{"formula": "a-SiO2 with an OH site density of 4.1 sites/nm²", "case": "tricarbonyl(1,3-cyclohexadiene)ruthenium adsorbed on a full inhibitor layer of trimethoxy(propyl)silane (bound by Si(nPr)(OMe)3 + H* → SiC5H13O2* + CH4O; 2.8 per nm²), less one molecule per cell,, 1.45 nm² cell", "xc": "HSE06-D3(BJ)//r2SCAN+rVV10", "remark": "not checked against measurements; one patch of a glass that a learned potential made; the slab has a lower form", "ΔE_ads for the molecularly adsorbed state (negative = stable) [eV]": -0.76}